{"formula": "layered hexagonal (held flat) ZnS with Mg on 16.7% of the cation sites", "case": "stress-free, one quasi-random Zn40Mg8S48 cell", "xc": "HSE06 on r2SCAN+rVV10 geometries", "remark": "this method missed its lab check", "computed electronic band gap (counting any defect levels) [eV]": 2.70}
{"formula": "AlN:Ca,Hf (16.7 and 16.7 cat%, respectively), layered hexagonal structure with the layers fixed flat", "case": "epitaxially strained to the (0001) plane of the wurtzite phase at 0% biaxial strain, single Al32Ca8Hf8N48 SQS", "xc": "PBEsol", "remark": "the same calculation in HSE06 missed its lab check", "computed electronic band gap (counting any defect levels) [eV]": 0.85}
{"formula": "antipolar orthorhombic (Pbca) ZrO2 with Ti on 12.5% of the cation sites", "case": "clamped to the polar phase's (001) plane at -2% biaxial strain, in its own lowest orientation, one quasi-random Zr28Ti4O64 cell", "xc": "HSE06 on r2SCAN+rVV10 geometries", "remark": "not checked against measurements", "computed electronic band gap (counting any defect levels) [eV]": 4.55}
{"formula": "rhombohedrally stacked bilayer MoSi2N4 (AbBcBbA–BcCaCcB)", "case": "in-plane lattice strained +4% along both axes, site letters run upward, cations lowercase and anions uppercase", "xc": "HSE06 on r2SCAN+rVV10 geometries", "remark": "not checked against measurements", "computed electronic band gap [eV]": 1.30}
{"formula": "an α-In2Se3-type monolayer of AlInSeTe2 (Te-Al-Se-In-Te from the bottom)", "case": "relaxed from a polar start, fourfold metal below and sixfold above", "xc": "LDA", "remark": "not checked against measurements", "computed electronic band gap [eV]": 0.66}
{"formula": "polar Pca2₁ Hf0.5Zr0.5O2 with cation-site fractions of 6.25% Al and 6.25% Ta", "case": "film constrained in plane to the (001) net of the polar phase, biaxially strained by +2%, own lowest-energy orientation, alloy modeled by one Hf14Zr14Al2Ta2O64 SQS", "xc": "HSE06 on r2SCAN+rVV10 geometries", "remark": "not checked against measurements", "computed electronic band gap (counting any defect levels) [eV]": 5.42}
{"formula": "rock-salt GaN co-doped with 16.7 at.% Zn and 16.7 at.% Ge (cation basis)", "case": "σ = 0, single SQS configuration, Ga32Zn8Ge8N48", "xc": "r²SCAN", "remark": "the same calculation in HSE06 missed its lab check", "computed electronic band gap (counting any defect levels) [eV]": 0.55}
{"formula": "zinc blende BeO with Mg on 16.7% of the cation sites", "case": "stress-free, one quasi-random Be40Mg8O48 cell", "xc": "r2SCAN+rVV10", "remark": "the same calculation in HSE06 missed its lab check", "computed electronic band gap (counting any defect levels) [eV]": 6.91}
{"formula": "parallel bilayer of CdI2-type ZnBr2 on ZrS2 in AbC BcA stacking", "case": "stacking written from the bottom layer up, anion sites capitalized, lattice mismatch fully accommodated by strain", "xc": "HSE06 on r2SCAN+rVV10 geometries", "remark": "not checked against measurements", "computed electronic band gap [eV]": 2.08}
{"formula": "polar orthorhombic (Pca21) Hf0.5Zr0.5O2 with La on 6.25% of the cation sites, compensating vacancies on 1.56% of the O sites and uncompensated vacancies on 1.56% of the O sites", "case": "stress-free, one quasi-random Hf15Zr15La2O62 cell", "xc": "HSE06 on r2SCAN+rVV10 geometries", "remark": "not checked against measurements", "computed electronic band gap (counting any defect levels) [eV]": 1.11}
{"formula": "tetragonal (P42/nmc) ZrO2 with Mg on 3.12% of the cation sites, compensating vacancies on 1.56% of the O sites and uncompensated vacancies on 3.12% of the O sites", "case": "stress-free, one quasi-random Zr31MgO61 cell", "xc": "HSE06", "remark": "not checked against measurements", "computed electronic band gap (counting any defect levels) [eV]": 1.74}
{"formula": "wurtzite ZnS with Ca on 16.7% of the cation sites", "case": "stress-free, one quasi-random Zn40Ca8S48 cell, uniform polarization reversal through the layered hexagonal structure", "xc": "HSE06 on r2SCAN+rVV10 geometries", "computed electronic band gap (at the transition state) [eV]": 2.63}